OH-terminated amorphous HfO2 (6.7 OH nm⁻²), reaction O-H* + ZrCp(NMe2)3 → O-Zr(C5H5)(NMe2)2* + HNMe2 (ZrCp(NMe2)3 = (cyclopentadienyl)tris(dimethylamido)zirconium) at a full inhibitor layer of butanethiol (bound by BuSH + OH* → C4H9S* + H2O; 3.3 per nm²), surface cell area 1.19 nm²; rev-vdW-DF2//r2SCAN+rVV10 (remark: not checked against measurements; a surface atom is drawn up, over an unknown barrier; one patch of a glass that a learned potential made); reaction energy (from the separated reactants to the adsorbed products): 0.01 eV; reaction energy (from the separated reactants to the separated products): 0.28 eV